Computed values

Formula & System & Theory & Remark & Short lattice constant of the pseudocubic cell [Å] & Intermediate pseudo-cubic cell parameter [Å] & Pseudocubic long-axis length [Å] \\
\hline
monoclinic (P21/c) HfO2 with La on 3.12% of the cation sites and V on 3.12% of the cation sites & stress-free, one quasi-random Hf30LaVO64 cell & r2SCAN+rVV10 & not checked against measurements & 5.099 & 5.194 & 5.257 \\
polar orthorhombic (Pca21) ZrO2 with Ce on 12.5% of the cation sites & clamped to the polar phase's (111) plane at 0% biaxial strain, in its own lowest orientation, one quasi-random Zr28Ce4O64 cell & r2SCAN+rVV10 & not checked against measurements & 5.117 & 5.146 & 5.302 \\
antipolar orthorhombic Pbca Hf$_{0.5}$Zr$_{0.5}$O$_2$ with cation fractions of 3.12% barium and 6.25% tantalum & relaxed lattice parameters and positions (zero stress), one Zr$_{15}$Hf$_{14}$Ta$_2$BaO$_{64}$ SQS, no configurational averaging & r2SCAN+rVV10 & not checked against measurements & 5.027 & 5.084 & 5.255 \\
tetragonal (P42/nmc) HfO$_2$ co-doped with 6.25 at.% Sr and 6.25 at.% Mo (cation basis) & relaxed lattice parameters and positions (zero stress), one Hf$_{28}$Sr$_2$Mo$_2$O$_{64}$ SQS, no configurational averaging & r2SCAN+rVV10 & not checked against measurements; the tetragonal cell is distorted, and is tetragonal only on average & 5.092 & 5.123 & 5.175 \\
Hf$_{0.5}$Zr$_{0.5}$O$_2$ in the monoclinic P21/c phase, La substituting on 3.12% of cation sites and H on 1.56% of anion sites & relaxed lattice parameters and positions (zero stress), one Zr$_{16}$Hf$_{15}$LaO$_{63}$H SQS, no configurational averaging & r²SCAN & not checked against measurements & 5.153 & 5.216 & 5.323 \\
Al/V co-substituted ZrO$_2$ (monoclinic, P21/c) with cation fractions of 3.12% and 3.12%, respectively & relaxed lattice parameters and positions (zero stress), one Zr$_{30}$AlVO$_{64}$ SQS, no configurational averaging & HSE & not checked against measurements & 5.134 & 5.146 & 5.342 \\
tetragonal P42/nmc ZrO$_2$ co-doped with Y on 3.12% of cation sites and Cl on 1.56% of anion sites & relaxed lattice parameters and positions (zero stress), one Zr$_{31}$YO$_{63}$Cl SQS, no configurational averaging & r2SCAN+rVV10 & not checked against measurements & 5.116 & 5.118 & 5.248 \\
Hf$_{0.25}$Zr$_{0.75}$O$_2$ with the monoclinic P21/c structure and 6.25% cationic substitution by Ti & relaxed lattice parameters and positions (zero stress), one Zr$_{23}$Hf$_7$Ti$_2$O$_{64}$ SQS, no configurational averaging & GGA-PBEsol & not checked against measurements & 5.101 & 5.184 & 5.279 \\
antipolar orthorhombic Pbca ZrO$_2$ with cation fractions of 6.25% silicon and 6.25% cerium & relaxed lattice parameters and positions (zero stress), one Zr$_{28}$Si$_2$Ce$_2$O$_{64}$ SQS, no configurational averaging & r2SCAN+rVV10 & not checked against measurements & 5.050 & 5.110 & 5.258 \\
antipolar orthorhombic Pbca Hf$_{0.5}$Zr$_{0.5}$O$_2$ with cation fractions of 6.25% germanium and 6.25% cerium & relaxed lattice parameters and positions (zero stress), one Hf$_{14}$Zr$_{14}$Ge$_2$Ce$_2$O$_{64}$ SQS, no configurational averaging & LDA & not checked against measurements & 4.986 & 5.028 & 5.186 \\
antipolar orthorhombic Pbca HfO$_2$ with cation fractions of 3.12% magnesium and 6.25% tantalum & relaxed lattice parameters and positions (zero stress), one Hf$_{29}$Ta$_2$MgO$_{64}$ SQS, no configurational averaging & r²SCAN & not checked against measurements & 4.994 & 5.053 & 5.218 \\
orthorhombic antipolar HfO$_2$ (space group No. 61, Pbca) containing terbium on 6.25% of its cation sites and charge-balancing oxygen vacancies on 1.56% of its O sites & relaxed lattice parameters and positions (zero stress), one Hf$_{30}$Tb$_2$O$_{63}$ SQS, no configurational averaging & r2SCAN+rVV10 & not checked against measurements & 5.026 & 5.072 & 5.238 \\
antipolar orthorhombic (Pbca) HfO2 with Si on 6.25% of the cation sites and Sn on 6.25% of the cation sites & stress-free, one quasi-random Hf28Si2Sn2O64 cell & r²SCAN & not checked against measurements & 4.983 & 5.063 & 5.192 \\
orthorhombic antipolar HfO$_2$ (space group No. 61, Pbca) containing scandium on 12.5% of its cation sites and charge-balancing oxygen vacancies on 3.12% of its O sites & lattice-matched to the polar phase's (001) plane under +2% biaxial strain, own minimum-energy orientation, cation disorder from a single Hf$_{28}$Sc$_4$O$_{62}$ SQS & r²SCAN & not checked against measurements & 4.949 & 5.141 & 5.325 \\
antipolar Pbca phase of Hf$_{0.5}$Zr$_{0.5}$O$_2$ & lattice-matched to the polar phase's (011) plane under 0% biaxial strain, own minimum-energy orientation, cation disorder from a single Hf$_{16}$Zr$_{16}$O$_{64}$ SQS & r2SCAN+rVV10 & not checked against measurements & 5.013 & 5.068 & 5.250 \\
monoclinic P21/c polymorph of HfO$_2$ doped with lanthanum (12.5% of metal sites, each cation plane normal to the polar phase's b axis filled before the adjacent one is started) and compensated by oxygen vacancies (3.12% of oxygen sites) & unstrained Hf$_{28}$La$_4$O$_{62}$ supercell & HSE & not checked against measurements & 5.203 & 5.208 & 5.345 \\
nonpolar orthorhombic Pbcn polymorph of Hf$_{0.75}$Zr$_{0.25}$O$_2$ at an Ga cation fraction of 12.5% and a compensating O-vacancy site fraction of 3.12% & relaxed lattice parameters and positions (zero stress), one Hf$_{21}$Zr$_7$Ga$_4$O$_{62}$ SQS, no configurational averaging & GGA-PBEsol & not checked against measurements & 4.925 & 5.169 & 5.627 \\
orthorhombic antipolar ZrO$_2$ (space group No. 61, Pbca) containing gallium on 6.25% of its cation sites and charge-balancing oxygen vacancies on 1.56% of its O sites & lattice-matched to the polar phase's (001) plane under -3% biaxial strain, own minimum-energy orientation, cation disorder from a single Zr$_{30}$Ga$_2$O$_{63}$ SQS & r2SCAN+rVV10 & not checked against measurements & 4.899 & 5.103 & 5.285 \\
substoichiometric polar Pca2_1 ZrO$_2$ with uncompensated oxygen vacancies occupying 1.56% of the O sublattice & Zr$_{32}$O$_{63}$ supercell in its lowest-energy orientation, clamped to the -2% biaxially strained (001) plane of the polar phase & GGA-PBEsol & not checked against measurements & 4.950 & 5.150 & 5.271 \\
P21/c monoclinic phase of Hf$_{0.75}$Zr$_{0.25}$O$_2$ with Ca dopants at 6.25% of cation sites and charge-neutralizing O vacancies at 3.12% of sites & relaxed lattice parameters and positions (zero stress), one Hf$_{23}$Zr$_7$Ca$_2$O$_{62}$ SQS, no configurational averaging & GGA-PBEsol & not checked against measurements & 5.121 & 5.199 & 5.291 \\
antipolar orthorhombic (Pbca) Hf0.5Zr0.5O2 with Sr on 6.25% of the cation sites and compensating vacancies on 3.12% of the O sites & clamped to the polar phase's (111) plane at +2% biaxial strain, in its own lowest orientation, one quasi-random Hf15Zr15Sr2O62 cell & GGA-PBEsol & not checked against measurements & 5.058 & 5.151 & 5.300 \\
orthorhombic antipolar Hf$_{0.5}$Zr$_{0.5}$O$_2$ (space group No. 61, Pbca) containing magnesium on 6.25% of its cation sites and charge-balancing oxygen vacancies on 3.12% of its O sites & lattice-matched to the polar phase's (111) plane under +2% biaxial strain, own minimum-energy orientation, cation disorder from a single Hf$_{15}$Zr$_{15}$Mg$_2$O$_{62}$ SQS & LDA & not checked against measurements & 5.007 & 5.079 & 5.202 \\
tetragonal (P42/nmc) Hf$_{0.5}$Zr$_{0.5}$O$_2$ co-doped with 12.5 at.% Sc and 6.25 at.% Mo (cation basis) & relaxed lattice parameters and positions (zero stress), one Hf$_{13}$Zr$_{13}$Sc$_4$Mo$_2$O$_{64}$ SQS, no configurational averaging & r²SCAN & not checked against measurements & 5.069 & 5.082 & 5.205 \\
antipolar orthorhombic (Pbca) ZrO2 with Sr on 6.25% of the cation sites and Mo on 6.25% of the cation sites & stress-free, one quasi-random Zr28Sr2Mo2O64 cell & r²SCAN & not checked against measurements & 5.075 & 5.128 & 5.277 \\